Q: What does HSE12s give for ScNi2Ga (Fm-3m)?
A: The computed band gap is 0.00 eV.